SrAgSeF (P4/nmm, tetragonal) was studied in DFT-r2SCAN, where its calculated direct gap Eg^dir equals 1.55 eV.

BaTiN2 (P4/nmm, tetragonal) was studied in DFT-r2SCAN, where its calculated direct gap Eg^dir equals 1.20 eV.